[LAK on r²SCAN geometries] amorphous In-Ga oxide (In:Ga = 3:1), In atom (bonded to 6 O; to 5 O without the defect; 2.88 Å from the defect) at interstitial H (charge +1; as a hydroxyl; nearest metals In at 2.5 Å, In at 2.7 Å, In at 2.9 Å, In at 3.2 Å and In at 3.3 Å) (remark: such values missed their lab check, which had only other elements; a learned potential made the glass; the sign means little, as η is near 1): quadrupole coupling C_Q of ¹¹⁵In = 195 MHz
[HSE06 on r²SCAN geometries] amorphous In-Zn oxide (In:Zn = 5:1), In atom (bonded to 5 O; 3.90 Å from the defect) at an O vacancy holding two H (charge 0; as two H on metals; the missing O was bonded to 2 In and 1 Zn; nearest metals Zn at 2.0 Å, In at 2.2 Å, In at 2.5 Å, Zn at 2.7 Å and In at 3.5 Å) (remark: such values missed their lab check, which had only other elements; a learned potential made the glass; includes a lasting rearrangement of the glass): quadrupole coupling C_Q of ¹¹⁵In = 223 MHz